## β-Si3N4(0001) with NH2 and NH coverages of 6.0 and 6.0 nm⁻², band of the symmetric N-H stretch of hydrogen-bonded NH2 bonded to Hf and Si (one mode per cell) at the reacting site after the step N-H* + Hf(OMe)4 → N-Hf(OMe)3* + MeOH, in-plane cell area of 1.5 nm²
GGA-PBEsol results
remark: not checked against measurements; the product may have lower forms; rough, from few k-points
IR band intensity per simulation cell (sum over both field directions parallel to the surface): 99 km/mol

## Si(001)-(2×1) surface terminated with hydrogen except at the reaction site, band of the antisymmetric deformation of SiH3 bonded to Ge (2 modes per cell) at the reacting site after the step SiH4(g) → SiH3* + H* (at the two atoms of one dimer (bare Ge and bare Ge)), in-plane cell area of 2.4 nm²
GGA-PBEsol results
remark: not checked against measurements; the product may have lower forms; rough, from few k-points
IR band intensity per simulation cell (sum over both field directions parallel to the surface): 130 km/mol

## (101)-oriented alpha-cristobalite SiO2 with 4.9 surface NH2 sites per nm², band of the antisymmetric deformation of CH3 bonded to C (mixed with the scissor of CH2 bonded to C and N; antisymmetric deformation of CH3 bonded to N; 7 modes per cell) at the reacting site after the step N-H* + Hf(NEtMe)4 → N-Hf(NEtMe)3* + HNEtMe, in-plane cell area of 1.6 nm²
GGA-PBEsol results
remark: not checked against measurements; one of several forms of this termination; the product may have lower forms
integrated IR absorption intensity per cell, polarised along the surface normal: 7.1 km/mol

## hydroxylated monoclinic HfO2(-111), with 2.3 terminal OH and 2.3 bridging OH per nm², band of the bend of OH bonded to Hf (one mode per cell) at the reacting site before the step O-H* + SiMe3Cl → O-SiMe3* + HCl, 1.3 nm² cell
r2SCAN+rVV10 results
remark: not checked against measurements
integrated IR absorption intensity per cell, polarised along the surface normal: 26 km/mol